Task: estimate the HSE result for a (100)-oriented film of HfPd₂Cu (film thickness ca. 8 Å, Miller indices {110} in the underlying tetragonal lattice, Ni substitution at the outermost Cu positions).
Answer: density of states within about 0.2 eV of the Fermi level 0.506 states/eV per atom

Task: estimate the mBEEF result for the (001) surface of VB₃ (space group C2/m, No. 12) (slab thickness = 5.5 Å) (remark: doubtful: it includes the strain energy of another functional's geometry).
Answer: surface energy 2.67 J/m2

Q: What does MN15 give for substitutional Na on the Ag site in AgAlS₂ (space group P3m1, No. 156) (doped with 11.1% sodium)?
A: The computed widest gap near the Fermi level is 4.673 eV and the computed gap between filled and empty levels is 4.673 eV.
Experiment gives undoped AgAlS2 (chalcopyrite, I-42d) a band gap of 3.13 eV.

Q: What does r²SCAN give for Cd substituting for Pd in Y3Ir2Pd (space group C2/m) (1 in 4)?
A: The lattice constant a is 4.939 Å, the lattice constant b is 14.81 Å, the lattice constant c is 3.389 Å, the mean distance from the doped site to its 14 nearest neighbours is 3.218 Å and the change in volume per atom is 1.451 %.

Task: estimate the PBEsol+SOC result for the (100) surface of MnCoZn₂ (space group I4/mmm, No. 139) (slab thickness = 3.6 Å).
Answer: net moment 1.24 μB/atom

Task: estimate the r²SCAN+D3(BJ)+SOC result for the (110) surface of Ta5Rh4Pt (space group P4/mmm) (4.0 Å film) (remark: doubtful: it includes the strain energy of another functional's geometry).
Answer: surface energy 3.07 J/m2

Task: estimate the GGA-PBEsol result for a neutral Ru vacancy (next to 7 Ti and 1 W) in Ti3WRu4 (space group R-3m) (32-atom cell).
Answer: density of states within about 0.4 eV of the Fermi level 0.863 states/eV per atom

Task: estimate the HSE result for neutral Au on the Sn site (8-fold site) in Ca₃Au₈Sn₃ (space group P1̄, No. 2) (28 atoms/cell).
Answer: density of states within about 0.4 eV of the Fermi level 0.320 states/eV per atom